Simulation summary

Ag2InGaO4 [P-3m1]
functional: DFT-r2SCAN
remark: no self-trapped carrier was found
energy gain upon hole self-trapping: 0.00 eV

Hf5Zr5Ga6 [Amm2], (100) surface
functional: DFT-r2SCAN
F adsorption energy (r2SCAN): -3.023 eV

Zr4CuP(211) surface [P4/mcc]
functional: DFT-r2SCAN
specific surface energy: 1.75 J/m2

La2ZnBi4 [P-4m2], face: (0 0 1), rich: Bi
functional: r2SCAN+rVV10
(001) surface energy γ for the lowest-energy termination at the bismuth-rich limit: 0.64 J/m2
work function Φ of the lowest-energy (001) surface termination at the Bi-rich limit: 3.95 eV

MgHgSeS [R3m]
functional: r2SCAN+rVV10
modulus of rigidity: 15 GPa
elastic modulus: 42 GPa

Mg3Zn12SnTe16 [I-4m2]
functional: HSEsol
bandgap calculated with spin–orbit coupling (SOC): 0.70 eV
density ρ: 5.26 g/cm^3
energy relative to competing phases: 52 meV/atom

Tl2SbAsO6 [R3]
functional: DFT-HSE06
calculated bandgap energy: 3.21 eV

LiCaP [Pnma]
functional: G0W0@r2SCAN
calculated G₀W₀ gap: 2.52 eV

orthorhombic BeSiN2
functional: r2SCAN+rVV10
magnetic moment per atom: 0.00 μ_B/atom

Sc2PtGe [Amm2]
functional: DFT-r2SCAN
E_form: -1.13 eV/atom

BiSbTe3 [P2/m], W replacing Bi (W_Bi)
functional: the study of a defect in HSE06 (with r2SCAN+rVV10's lattice and size correction)
donor level below the CBM (HSE06): 0.59 eV
deepest defect transition level measured from the nearer of the VBM and CBM (HSE06): 0.06 eV

ZrSnO4 [Cmmm]
functional: DFT-r2SCAN
high-frequency dielectric constant ε∞ used in the polaron model: 4.32
ε_static (polaron model input): 18.4
⟨ħω_LO⟩: 78 meV

K2AgAs [Cmcm]
functional: r2SCAN+rVV10
modulus of rigidity: 13 GPa
elastic modulus: 33 GPa

double perovskite La2MgGeO6
functional: DFT-HSE06
magnetic moment per atom: 0.00 μ_B/atom

Sr4LaO(BO3)3 [Cm]
functional: DFT-r2SCAN
average volume per atom: 14.6 Å3/atom

MgRuSb [F-43m]
functional: r2SCAN+rVV10
E_form: -0.14 eV/atom

MgHgSe2 [Pmn21]
functional: DFT-r2SCAN
average volume per atom: 27.8 Å3/atom

K2CdO2 [Pbcn]
functional: r2SCAN+rVV10
magnetic moment per atom: 0.00 μ_B/atom

BiIn2Se4I [Pnma], Cu in an interstitial position (Cu_i)
functional: the study of a defect in DD-RSH-CAM (with r2SCAN+rVV10's lattice and size correction)
depth of the defect donor level below the conduction band edge (DD-RSH-CAM functional): 0.24 eV
defect acceptor level above the VBM (DD-RSH-CAM): 2.22 eV
DD-RSH-CAM depth of the defect's deepest level from the nearer band edge: 0.62 eV

LaSb3O9 [Cmcm]
functional: HSE06 with spin-orbit coupling where it matters, over all directions
electron effective mass: 0.37 m0

infinite-layer CaCuO2
functional: r2SCAN+U
magnetic moment per atom: 0.00 μ_B/atom

CuSn2Sb3 [Cc]
functional: r2SCAN+rVV10
mean formation energy of a set of vacancies: 1.16 eV

PdRhO2(11-23) surface [R-3m]
functional: DFT-r2SCAN
specific surface energy: 1.62 J/m2

BaTi2As2O(001) surface [P4/mmm]
functional: DFT (LDA)
specific surface energy: 0.71 J/m2